Calculated properties

Crystal, Case, Method, Remark, Result
"bare, unpassivated (100) MgO", "surface Mg atom (bonded to 5 O, and to Cl of the adsorbate; 0.1 Å above the adsorbate-free surface's top heavy atom; one of 4 alike) beside intact adsorbed TaCl5, surface coverage 0.71 nm⁻²", r2SCAN ΔSCF on r2SCAN+rVV10 geometries, "its lab check passed, but had no case like this; its calibration, in a metal, may not carry over; a bond of the surface opens", "core-level Mg 2p3/2 binding energy (from the vacuum level of the adsorbate-free surface, calibrated to one measured line) 53.98 eV"
Ta(N(CH3)2)5(NH3) adsorbed on N-terminated ε-TaN(10-11), -, RPBE//rev-vdW-DF2, "the same calculation in rev-vdW-DF2 missed its lab check; some starts fell apart, so it may be short-lived", "formation energy (against Ta(s), CH4(g), NH3(g) and H2(g)) 11.93 eV"